First-principles data

r2SCAN+rVV10 gives a free-standing (101) film of 6 cation layers cut from tetragonal (P42/nmc) Hf0.5Zr0.5O2 (indexed on a 3.6 × 3.6 × 5.2 Å cell, Hf and Zr in alternate planes, bare, doped with 1 Sr for Hf and 1 O vacancy per 45 Å² cell, dopants in the outermost cation layer) (remark: not checked against measurements; the doped film is only metastable) a solution energy relative to rock-salt SrO and monoclinic HfO2 of -1.892 eV per Sr and a ΔE_vac(doped) − ΔE_vac(undoped) with ΔE_vac taken as dopant-side face minus far face of -0.26 eV.